## LaNi4Si4 (I4/m, no. 87)
r2SCAN results
average atomic basin volume of lanthanum from Bader analysis: 22.9 Å^3
average atomic basin volume of nickel from Bader analysis: 14.7 Å^3
average atomic basin volume of silicon from Bader analysis: 12.8 Å^3

## Mg2FeV3O11 (P-1, no. 2)
r2SCAN+U results
average atomic basin volume of magnesium from Bader analysis: 4.9 Å^3
average atomic basin volume of iron from Bader analysis: 8.1 Å^3
average atomic basin volume of vanadium from Bader analysis: 7.2 Å^3
average atomic basin volume of oxygen from Bader analysis: 15.1 Å^3

## Ni2Cu3 (R-3m)
r2SCAN results
average atomic basin volume of nickel from Bader analysis: 10.9 Å^3
average atomic basin volume of copper from Bader analysis: 11.1 Å^3

## MnHfSe3 (Ama2, no. 40)
r2SCAN+rVV10 results
average atomic basin volume of manganese from Bader analysis: 12.4 Å^3
average atomic basin volume of hafnium from Bader analysis: 13.5 Å^3
average atomic basin volume of selenium from Bader analysis: 31.2 Å^3

## Ce2Zn17 (P63/mmc, no. 194)
r2SCAN results
average atomic basin volume of cerium from Bader analysis: 21.3 Å^3
average atomic basin volume of zinc from Bader analysis: 15.3 Å^3

## LaMg2In2 (I4/mmm, no. 139)
r2SCAN results
average atomic basin volume of lanthanum from Bader analysis: 27.2 Å^3
average atomic basin volume of magnesium from Bader analysis: 8.7 Å^3
average atomic basin volume of indium from Bader analysis: 44.4 Å^3

## Rh2Ir3Pt2 (Cmmm, no. 65)
r2SCAN results
average atomic basin volume of rhodium from Bader analysis: 13.4 Å^3
average atomic basin volume of iridium from Bader analysis: 14.3 Å^3
average atomic basin volume of platinum from Bader analysis: 16.5 Å^3

## K7O2ICl2 (I4/mmm, no. 139)
r2SCAN+rVV10 results
average atomic basin volume of potassium from Bader analysis: 22.0 Å^3
average atomic basin volume of oxygen from Bader analysis: 20.4 Å^3
average atomic basin volume of iodine from Bader analysis: 55.2 Å^3
average atomic basin volume of chlorine from Bader analysis: 42.8 Å^3

## LaAg3Al2 (Cmcm, no. 63)
r2SCAN results
average atomic basin volume of lanthanum from Bader analysis: 24.9 Å^3
average atomic basin volume of silver from Bader analysis: 25.3 Å^3
average atomic basin volume of aluminum from Bader analysis: 11.7 Å^3

## HfZr4Rh (C2/m, no. 12)
r2SCAN results
average atomic basin volume of hafnium from Bader analysis: 20.2 Å^3
average atomic basin volume of zirconium from Bader analysis: 19.4 Å^3
average atomic basin volume of rhodium from Bader analysis: 27.9 Å^3

## Zr4SnC2S (P-6m2, no. 187)
r2SCAN results
average atomic basin volume of zirconium from Bader analysis: 13.5 Å^3
average atomic basin volume of tin from Bader analysis: 29.3 Å^3
average atomic basin volume of carbon from Bader analysis: 15.1 Å^3
average atomic basin volume of sulfur from Bader analysis: 21.1 Å^3

## β-K2SO4-type Rb2CoCl4
r2SCAN+U+rVV10 results
average atomic basin volume of rubidium from Bader analysis: 28.2 Å^3
average atomic basin volume of cobalt from Bader analysis: 12.6 Å^3
average atomic basin volume of chlorine from Bader analysis: 34.0 Å^3

## RbLi2CuSe2 (I4/mmm, no. 139)
r2SCAN+rVV10 results
average atomic basin volume of rubidium from Bader analysis: 29.1 Å^3
average atomic basin volume of lithium from Bader analysis: 3.9 Å^3
average atomic basin volume of copper from Bader analysis: 20.5 Å^3
average atomic basin volume of selenium from Bader analysis: 43.9 Å^3

## BaTa2O6 (C2/m, no. 12)
r2SCAN results
average atomic basin volume of barium from Bader analysis: 25.3 Å^3
average atomic basin volume of tantalum from Bader analysis: 9.6 Å^3
average atomic basin volume of oxygen from Bader analysis: 16.1 Å^3

## CsAgTiTe3 (P21/m, no. 11)
r2SCAN+rVV10 results
average atomic basin volume of cesium from Bader analysis: 38.0 Å^3
average atomic basin volume of silver from Bader analysis: 21.1 Å^3
average atomic basin volume of titanium from Bader analysis: 11.3 Å^3
average atomic basin volume of tellurium from Bader analysis: 40.3 Å^3

## AgCuCr4Se8 (F-43m)
r2SCAN results
average atomic basin volume of silver from Bader analysis: 21.6 Å^3
average atomic basin volume of copper from Bader analysis: 15.4 Å^3
average atomic basin volume of chromium from Bader analysis: 10.7 Å^3
average atomic basin volume of selenium from Bader analysis: 26.5 Å^3

## Mo2GaC MAX phase (P63/mmc)
r2SCAN results
average atomic basin volume of molybdenum from Bader analysis: 13.8 Å^3
average atomic basin volume of gallium from Bader analysis: 16.2 Å^3
average atomic basin volume of carbon from Bader analysis: 9.1 Å^3

## C6H10N8O8Zn3 (P21/c, no. 14)
r2SCAN+rVV10 results
average atomic basin volume of zinc from Bader analysis: 10.2 Å^3
average atomic basin volume of carbon from Bader analysis: 6.8 Å^3
average atomic basin volume of oxygen from Bader analysis: 16.9 Å^3
average atomic basin volume of nitrogen from Bader analysis: 12.4 Å^3
average atomic basin volume of hydrogen from Bader analysis: 3.6 Å^3

## K3NaTl2Br6 (C2/m)
r2SCAN+rVV10 results
average atomic basin volume of potassium from Bader analysis: 21.8 Å^3
average atomic basin volume of sodium from Bader analysis: 10.6 Å^3
average atomic basin volume of thallium from Bader analysis: 32.7 Å^3
average atomic basin volume of bromine from Bader analysis: 44.2 Å^3

## Ba5Bi2O9(O2) (C2, no. 5)
r2SCAN results
average atomic basin volume of barium from Bader analysis: 23.9 Å^3
average atomic basin volume of bismuth from Bader analysis: 12.5 Å^3
average atomic basin volume of oxygen from Bader analysis: 15.1 Å^3

## Rb2AcSbTe4 (P2/m, no. 10)
r2SCAN+rVV10 results
average atomic basin volume of rubidium from Bader analysis: 30.6 Å^3
average atomic basin volume of actinium from Bader analysis: 27.5 Å^3
average atomic basin volume of antimony from Bader analysis: 26.6 Å^3
average atomic basin volume of tellurium from Bader analysis: 51.5 Å^3

## YFe3Si2 (P6/mmm, no. 191)
r2SCAN results
average atomic basin volume of yttrium from Bader analysis: 14.2 Å^3
average atomic basin volume of iron from Bader analysis: 13.8 Å^3
average atomic basin volume of silicon from Bader analysis: 15.2 Å^3

## Sc5PtAg4 (P4/mmm, no. 123)
r2SCAN results
average atomic basin volume of scandium from Bader analysis: 11.7 Å^3
average atomic basin volume of platinum from Bader analysis: 27.6 Å^3
average atomic basin volume of silver from Bader analysis: 27.1 Å^3

## Ce4SiBr6 (Pbam, no. 55)
r2SCAN+U results
average atomic basin volume of cerium from Bader analysis: 23.3 Å^3
average atomic basin volume of silicon from Bader analysis: 34.6 Å^3
average atomic basin volume of bromine from Bader analysis: 40.6 Å^3

## Li2Th(AsO4)2 (P21/c)
r2SCAN results
average atomic basin volume of lithium from Bader analysis: 3.3 Å^3
average atomic basin volume of thorium from Bader analysis: 17.0 Å^3
average atomic basin volume of arsenic from Bader analysis: 7.8 Å^3
average atomic basin volume of oxygen from Bader analysis: 16.1 Å^3

## C4H5CdN3O6 (P21/c)
r2SCAN+rVV10 results
average atomic basin volume of cadmium from Bader analysis: 14.9 Å^3
average atomic basin volume of carbon from Bader analysis: 5.7 Å^3
average atomic basin volume of oxygen from Bader analysis: 17.3 Å^3
average atomic basin volume of nitrogen from Bader analysis: 13.1 Å^3
average atomic basin volume of hydrogen from Bader analysis: 1.8 Å^3

## alpha-ThNi2P2
r2SCAN results
average atomic basin volume of thorium from Bader analysis: 20.4 Å^3
average atomic basin volume of nickel from Bader analysis: 11.9 Å^3
average atomic basin volume of phosphorus from Bader analysis: 17.5 Å^3

## Y3Mg2Zn2 (C2/m, no. 12)
r2SCAN results
average atomic basin volume of yttrium from Bader analysis: 21.0 Å^3
average atomic basin volume of magnesium from Bader analysis: 19.4 Å^3
average atomic basin volume of zinc from Bader analysis: 33.1 Å^3

## SrPd2PtAs (P4/nmm)
r2SCAN results
average atomic basin volume of strontium from Bader analysis: 17.3 Å^3
average atomic basin volume of palladium from Bader analysis: 19.4 Å^3
average atomic basin volume of platinum from Bader analysis: 23.8 Å^3
average atomic basin volume of arsenic from Bader analysis: 17.9 Å^3

## MgAuSb (F-43m, no. 216)
r2SCAN results
average atomic basin volume of magnesium from Bader analysis: 6.6 Å^3
average atomic basin volume of gold from Bader analysis: 30.5 Å^3
average atomic basin volume of antimony from Bader analysis: 30.9 Å^3

## SrPbF4 (P4/mmm, no. 123)
r2SCAN results
average atomic basin volume of strontium from Bader analysis: 16.6 Å^3
average atomic basin volume of lead from Bader analysis: 20.8 Å^3
average atomic basin volume of fluorine from Bader analysis: 15.4 Å^3

## Ba2Co(AsO4)2 (P-1, no. 2)
r2SCAN+U results
average atomic basin volume of barium from Bader analysis: 25.1 Å^3
average atomic basin volume of cobalt from Bader analysis: 9.6 Å^3
average atomic basin volume of arsenic from Bader analysis: 7.9 Å^3
average atomic basin volume of oxygen from Bader analysis: 16.8 Å^3